Crystal	Space group	Theory	Result
hexagonal Ni₃CoNb₂	P6₃/mmc	DFT-PBEsol	elastic constant C13 145.7 GPa; elastic constant C33 418.7 GPa; elastic constant C44 91.30 GPa; largest spin moment on one atom 0.597 μB; Poisson's ratio (Hill average) 0.312; longitudinal speed of sound in a polycrystal 6.277 km/s
rhombohedral MoTaN	R3m	DFT-PBEsol	elastic constant C13 248.1 GPa; elastic constant C33 463.2 GPa; elastic constant C44 72.17 GPa; Poisson's ratio (Hill average) 0.373; longitudinal speed of sound in a polycrystal 5.661 km/s; transverse speed of sound in a polycrystal 2.548 km/s
trigonal SnBa₂Te₃	P-3m1	DFT-PBEsol	elastic constant C13 29.58 GPa; elastic constant C33 53.09 GPa; elastic constant C44 31.35 GPa; Poisson's ratio (Hill average) 0.277; longitudinal speed of sound in a polycrystal 3.298 km/s; transverse speed of sound in a polycrystal 1.833 km/s
trigonal Bi₂PtNi	P-3m1	vdW-DF-C09	elastic constant C13 84.92 GPa; elastic constant C33 176.8 GPa; elastic constant C44 43.80 GPa; Poisson's ratio (Hill average) 0.358; longitudinal speed of sound in a polycrystal 3.416 km/s; transverse speed of sound in a polycrystal 1.607 km/s
tetragonal PdMoTa₂	P4/mmm	DFT-PBEsol	elastic constant C13 177.9 GPa; elastic constant C33 303.4 GPa; elastic constant C44 79.63 GPa; Poisson's ratio (Hill average) 0.352; longitudinal speed of sound in a polycrystal 4.803 km/s; transverse speed of sound in a polycrystal 2.293 km/s
tetragonal IrCrHf₂	P4/mmm	DFT (r2SCAN)	elastic constant C13 120.3 GPa; elastic constant C33 290.1 GPa; elastic constant C44 92.06 GPa; largest spin moment on one atom 1.690 μB; Poisson's ratio (Hill average) 0.315; longitudinal speed of sound in a polycrystal 4.292 km/s
tetragonal PdNbZr₂	P4/mmm	DFT-PBEsol	elastic constant C13 109.1 GPa; elastic constant C33 186.2 GPa; elastic constant C44 58.95 GPa; Poisson's ratio (Hill average) 0.359; longitudinal speed of sound in a polycrystal 4.864 km/s; transverse speed of sound in a polycrystal 2.281 km/s
hexagonal SrKSb	P6₃/mmc	DFT-PBEsol	elastic constant C13 12.90 GPa; elastic constant C33 43.73 GPa; elastic constant C44 20.78 GPa; Poisson's ratio (Hill average) 0.231; longitudinal speed of sound in a polycrystal 3.535 km/s; transverse speed of sound in a polycrystal 2.091 km/s
tetragonal CuNi₃Fe₂	P4/mmm	DFT-PBEsol	elastic constant C13 166.1 GPa; elastic constant C33 294.4 GPa; elastic constant C44 135.0 GPa; largest spin moment on one atom 2.548 μB; Poisson's ratio (Hill average) 0.301; longitudinal speed of sound in a polycrystal 6.011 km/s
tetragonal NiCs₂H₄	I4/mmm	DFT-PBEsol	elastic constant C13 10.15 GPa; elastic constant C33 27.88 GPa; elastic constant C44 5.97 GPa; Poisson's ratio (Hill average) 0.323; longitudinal speed of sound in a polycrystal 2.418 km/s; transverse speed of sound in a polycrystal 1.237 km/s
LiSc2BiO6	R3	HISS	elastic constant C13 60.04 GPa; elastic constant C33 175.8 GPa; elastic constant C44 61.86 GPa; Poisson's ratio (Hill average) 0.265
tetragonal Co₈Ti	I4/mmm	DFT-PBEsol	elastic constant C13 179.5 GPa; elastic constant C33 312.4 GPa; elastic constant C44 141.0 GPa; largest spin moment on one atom 1.428 μB; Poisson's ratio (Hill average) 0.297; longitudinal speed of sound in a polycrystal 6.379 km/s